r²SCAN+rVV10 gives HF adsorbed on the clean anatase TiO2(101) surface (intact molecule, surface coverage 0.86 nm^-2) a net Bader charge on the adsorbate of -0.02 e and a vacuum level shift on adsorption of 0.05 eV.